Crystal; Case; Theory; Remark; ⁶⁷Zn quadrupole coupling constant (C_Q) [MHz]
reduced-density amorphous InGaZnO4 (ρ = 4.75 g cm⁻³); "Zn atom (bonded to 4 O; 3.01 Å from the defect) at interstitial H (charge -1; as H on metal; nearest metals Zn at 1.6 Å, In at 2.5 Å, Zn at 2.7 Å, Zn at 3.0 Å and In at 3.1 Å)"; LAK on r2SCAN geometries; "such values missed their lab check; a learned potential made the glass; usually not the lowest form at this charge; includes a lasting rearrangement of the glass"; 18.2